{"formula": "Ba2Li2STeF2", "sg": "P4mm", "xc": "rev-vdW-DF2", "onset energy of strong light absorption (abs. coeff. 10/μm) [eV]": 3.741, "R at 589 nm [%]": 15.97, "index of refraction at 589 nm": 2.331, "k (589 nm)": 0.000, "index of refraction at 193 nm": 1.612, "k (193 nm)": 1.541}
{"formula": "hexagonal BaF2", "measured": "BaF2 (Fm-3m): refractive index = 1.49 (at 325 nm)", "xc": "r2SCAN+D3(BJ)", "onset energy of strong light absorption (abs. coeff. 10/μm) [eV]": 7.718, "R at 589 nm [%]": 5.831, "index of refraction at 589 nm": 1.637, "k (589 nm)": 0.000, "index of refraction at 193 nm": 1.818, "k (193 nm)": 0.000}
{"formula": "perovskite MgGeO3", "measured": "MgGeO3 (phase not stated): refractive index = 1.741 (at 589 nm, least principal value)", "xc": "DFT (r2SCAN)", "onset energy of strong light absorption (abs. coeff. 10/μm) [eV]": 4.804, "R at 589 nm [%]": 10.06, "index of refraction at 589 nm": 1.929, "k (589 nm)": 0.000, "index of refraction at 193 nm": 2.192, "k (193 nm)": 0.386}
{"formula": "ordered Cs0.5K0.5CuC2", "sg": "P4/mmm, #123", "xc": "DFT (r2SCAN)", "onset energy of strong light absorption (abs. coeff. 10/μm) [eV]": 2.270, "R at 589 nm [%]": 18.51, "index of refraction at 589 nm": 2.458, "k (589 nm)": 0.327, "index of refraction at 193 nm": 1.558, "k (193 nm)": 0.348}
{"formula": "CdPb3S4", "sg": "P-43m, #215", "xc": "GW (G0W0 from HSE06)", "onset energy of strong light absorption (abs. coeff. 10/μm) [eV]": 2.820, "R at 589 nm [%]": 21.93, "index of refraction at 589 nm": 2.762, "k (589 nm)": 0.000, "index of refraction at 193 nm": 1.448, "k (193 nm)": 2.227}
{"formula": "BiMgRbCl6", "sg": "P312, #149", "xc": "r2SCAN0", "onset energy of strong light absorption (abs. coeff. 10/μm) [eV]": 6.063, "R at 589 nm [%]": 7.090, "index of refraction at 589 nm": 1.726, "k (589 nm)": 0.000, "index of refraction at 193 nm": 2.464, "k (193 nm)": 0.771}
{"formula": "Bi2PbS4", "sg": "Cmcm, #63", "xc": "TPSS", "onset energy of strong light absorption (abs. coeff. 10/μm) [eV]": 1.729, "R at 589 nm [%]": 47.98, "index of refraction at 589 nm": 5.185, "index of refraction at 193 nm": 0.999, "k (193 nm)": 1.697}
{"formula": "CsSbN2", "sg": "Fd-3m, #227", "xc": "mBJ", "onset energy of strong light absorption (abs. coeff. 10/μm) [eV]": 2.812, "R at 589 nm [%]": 16.27, "index of refraction at 589 nm": 2.333, "k (589 nm)": 0.191, "index of refraction at 193 nm": 2.122, "k (193 nm)": 0.621}